Computed values

r²SCAN+rVV10 predicts that a surface Si atom (bonded to 4 N; 0.6 Å below the adsorbate-free surface's top heavy atom) beside reacted MoF6 (split into F3Mo (on N) and 3 × F (on Si)) on bare (0001) face of beta-Si₃N₄ (adsorbed at an areal density of 0.67/nm²) (remark: the surface is metastable, as it has a lower form; other products may be lower) has a smallest bonded Si–N distance of 1.69 Å and a length of the longest silicon–nitrogen bond of 1.93 Å.